formula & symmetry & case & functional & compression modulus [GPa] \\
\hline
cubic CsHgCl3 & Pm-3m & - & DFT (LDA) & 42 \\
Mg3MnO4 & Pmmm & - & DFT (r2SCAN) & 166 \\
B11 TiAg & - & - & PET-MAD-S 1.6 (machine-learned potential) & 109 \\
Mg2SiSe4 & P-3m1 & - & MACE-MPA-0 (machine-learned potential) & 39 \\
orthorhombic MgCdSn2O4 (magnesium cadmium tin oxide) & Cmmm & - & PET-OMat-S (machine-learned potential) & 91 \\
tetragonal W-Co-Ga compound WCo4Ga3 & P4/mmm & - & DFT (r2SCAN) & 228 \\
monoclinic Sr2CaCoS6 (strontium calcium cobalt sulfide) & P21/c & - & DFT (PBEsol) & 53 \\
Ba4Zn6TlCdSn8 & I-42m & - & PET-OMat-S (machine-learned potential) & 40 \\
monoclinic TaWV2C4 (tantalum tungsten vanadium carbide) & C2/m & at the lattice parameters of ZrWV2C4 & DFT (r2SCAN) & 269 \\
rhombohedral LuCr2AlO6 (lutetium chromium aluminum oxide) & R3 & - & MACE-MPA-0+D3(BJ) (machine-learned potential) & 211 \\
tetragonal Al2SbBi & P-4m2 & - & PET-OMAD-S (machine-learned potential) & 47 \\
cubic Cs2RbAsF6 & Fm-3m & - & DFT (r2SCAN) & 36 \\
monoclinic Ag2HgSnSTe3 & Cc & - & DFT (r2SCAN) & 43 \\
monoclinic Cu2ZnIn2Se5 (copper zinc indium selenide) & Cm & - & DFT (r2SCAN) & 62 \\
Pt3CuAl3 & R3m & - & SevenNet-0 (machine-learned potential) & 175 \\
tetragonal BeCdSiO4 & I-4 & - & DFT (PBEsol) & 115 \\